HfRhGe (P31m), Zn substituting for Ge (next to 3 Hf and 6 Rh), 1 in 9
functional: r2SCAN+SOC
N(E) within ~0.4 eV of E_F: 0.529 states/eV per atom

BaFeN3 (P-1), neutral V_N center (site 1 of 3), 30-atom cell, chemical potentials of the pure elements
functional: r2SCAN
remark: doubtful: it includes the strain energy of another functional's geometry
E_f: 0.10 eV